Calculated properties

When the gas-phase oxidative addition IrCp(CO) + NH3 → IrH(NH2)Cp(CO) is calculated with PBE0-D3(BJ) on a saddle from the learned potential OrbMol-v2 (remark: not checked against measurements; DFT didn't confirm this saddle; strong spin-orbit coupling is left out), the transition-state electronic energy relative to the separated reactants (triplet path) is 147.7 kJ/mol.

We ran HSE06 (partly with r2SCAN force constants) + T-matrix and Boltzmann transport on V_O in α-Al₂O₃ (#167) (charge state 0, defect concentration 1×10²⁰ cm⁻³, orientational average) (remark: the same calculation in r2SCAN missed its lab check; a lower structure may have been missed; this charge state may not be the stable one) and found that its lattice thermal conductivity κ_L at 200 K is 60.1 W m⁻¹ K⁻¹, its lattice thermal conductivity κ_L at 400 K is 23.8 W m⁻¹ K⁻¹ and its lattice thermal conductivity κ_L at 600 K is 15.5 W m⁻¹ K⁻¹.

When Lu-substituted wurtzite GaN (41.7% cation-site substitution) (stress-free, Ga₂₈Lu₂₀N₄₈ SQS supercell, one configuration) is calculated with LDA (remark: the same calculation in r2SCAN+rVV10 missed its lab check), the ε_xx^∞ (x ⊥ c) is 6.34 and the out-of-plane optical dielectric constant (parallel to c) is 6.51.

When the reaction AsH3(g) + H* → AsH2* + H2(g) (exchange with a surface group; the molecule's H atom bonds to the surface group's H atom, and the rest of the molecule stays on the surface) at a surface P atom on H-covered InP(001)-2×2 (a single H on every dimer, surface cell of 1.39 nm²) is calculated with rev-vdW-DF2//r2SCAN+rVV10 (remark: not checked against measurements), the E_a (relative to the adsorbed state) is 1.29 eV, the E_TS − E(separated reactants) is 0.99 eV, the backward barrier from the adsorbed products is 0.81 eV and the overall barrier height, largest energy difference between any state and a later, higher one, counting desorption is 1.29 eV.